With rMS-RPBEl, we obtain for Au_Si (next to 4 Si and 4 Zr) in zirconium disilicide (ZrSi2) (space group #15) (1 of 20 replaced) a DOS within ~0.4 eV of EF of 0.236 states/eV per atom.
With PBEsol, we obtain for V_C (q = 0) in Ge6SiC (space group #1) (32-atom supercell) a DOS within ~0.4 eV of EF of 0.194 states/eV per atom.
With r2SCAN+D3(BJ), we obtain for Al2Ga3B3P8 (space group #16) a calculated widest gap in the density of states around EF of 1.060 eV and a calculated energy of the lowest unoccupied state relative to the highest occupied state of 1.060 eV.
Calculations on AgAu(001) (space group #74) (thickness t = 16.2 Å) with MS-B86bl (remark: doubtful: it includes the strain energy of another functional's geometry) yield a surface formation energy of 0.97 J/m^2.
With HSE06, we obtain for Cr2NbSe5S (space group #8) a max. atomic spin moment ms of 3.081 μB.
With r2SCAN, we obtain for ZnMgBe2Ge4N8 (space group #6) an average electron effective mass of 0.24 m_0.
With PBEsol, we obtain for Mo13W2(010) (space group #2) (thickness t = 12.8 Å) (remark: doubtful: a label or description may not fit the structure that was computed) a surface formation energy of 3.33 J/m^2.
With vdW-DF3-opt2, we obtain for YScSn (space group P4/nmm) a DOS within ~0.4 eV of EF of 1.110 states/eV per atom.
Calculations on a neutral V vacancy (next to 4 Mo and 4 V) in V3Mo (space group Fm-3m) (32-atom cell) with PBEsol yield a DOS within ~0.4 eV of EF of 1.271 states/eV per atom.
Calculations on NiRhBa2 (space group #160) with PBEsol+DMFT yield a maximum long-time d-shell magnetic moment in the paramagnetic phase of 0.194 μB, a maximum equal-time d-shell moment of 1.011 μB and a QP mass enhancement of 1.191.
Calculations on a neutral Ta vacancy in Ta2NbFe9 (space group R-3m) (36-atom cell) with r2SCAN yield an average outward relaxation of the first-neighbor shell around the defect of -0.014 Å and a displacement d_max of the most displaced host atom of 0.123 Å.
With PBEsol+DMFT, we obtain for Sn substituting for Si (site 2 of 2) in WTiSi2C4 (space group P3m1) (25% Sn) a maximum long-time d-shell magnetic moment in the paramagnetic phase of 0.087 μB and a maximum equal-time d-shell moment of 1.464 μB.
With r2SCAN, we obtain for SnPtY(10-10) (space group #189) (thickness t = 6.4 Å) a surface formation energy of 1.37 J/m^2.
With r2SCAN, we obtain for L11 CuPt a cell parameter a of 2.716 Å and a c of 12.79 Å. Experimentally, it has a = 2.7, c = 12.9 Å (L1_1 (rhombohedral, ordered)).
Calculations on Lu_Ca in Co3CaB2 (space group #191) (1 of 6 replaced) with r2SCAN yield a ΔE_sub of -1.07 eV.
Calculations on a neutral In-on-Pd antisite (site 3 of 5) in ZrPd14In (space group P4/mmm) (32-atom cell) with LDA yield a DOS within ~0.4 eV of EF of 0.963 states/eV per atom.
Calculations on the (010) surface of Cs2NiPo2 (space group Immm) (12.6 Å film) with r2SCAN yield a WF of 3.37 eV.
Calculations on Ni_Zn (8-fold site) in SnZn2Pd4Ge (space group #123) (1 of 8 replaced) with HSE06 yield a DOS within ~0.4 eV of EF of 0.315 states/eV per atom.
Calculations on a film with its surfaces parallel to the (311) planes of ytterbium trialuminide (YbAl3) (≈8 Å thick, Al → Ga substitution at the outermost Al sites) with HSE06 yield a calculated band gap Eg of 0.00 eV.
Calculations on Ge_Si in Cu4Nb5Si4 (space group #87) (1 of 12 replaced) with PBEsol (remark: doubtful: the cell isn't fully relaxed) yield a ΔE_sub of 0.53 eV.
Calculations on Ti5Ga11 (space group P4mm) with MS-PBEl yield a DOS within ~0.4 eV of EF of 0.376 states/eV per atom.
With LDA, we obtain for RhIrBaB2(100) (space group #119) (thickness t = 5.8 Å) (remark: doubtful: it includes the strain energy of another functional's geometry) a surface formation energy of 1.98 J/m^2.
Calculations on ZrTa5C6 (space group P2/m) with r2SCAN yield a cell parameter a of 4.507 Å, a unit cell dimension b of 4.507 Å and a c of 7.111 Å.
Calculations on Nb2Ta4C5(110) (space group #12) (thickness t = 13.5 Å) with PBEsol yield a surface formation energy of 3.15 J/m^2.
Calculations on In_C (site 3 of 3) in silver carbonate (Ag2CO3) (space group #174) (1 of 6 replaced) with LDA yield a total magnetic moment per cell of 1.001 μB and a max. atomic spin moment ms of 0.058 μB.
With PET-MAD-S 1.6+D3(BJ) (machine-learned potential), we obtain for the (010) surface of Ba3Al2Ge4 (space group C2/m) (4.3 Å film) a surface formation energy of 0.90 J/m^2.
With rMS-RPBEl, we obtain for a (001) film of Pt6Ni2Al (about 8 Å thick (on the ordered crystal's own axes)) (remark: doubtful) a WF of 5.05 eV.
With PBEsol, we obtain for Zn2NiRh(110) (space group #225) (thickness t = 6.2 Å) a WF of 4.84 eV.
Calculations on TaW3 (space group Immm) with PBEsol yield a bulk modulus K of 294 GPa.
With r2SCAN+D3(BJ), we obtain for Ga_Bi (q = 0) in SnGaBiTe (space group #160) (pure-element reservoirs, 28-atom supercell) a defect formation energy of 0.64 eV.
Calculations on the (110) surface of ZnBr2 (space group I-42d) (8.2 Å film) with r2SCAN yield a surface formation energy of 0.24 J/m^2.
With rVV10, we obtain for Hf3SnS8 (space group P2/m) an average electron effective mass of 0.43 m_0.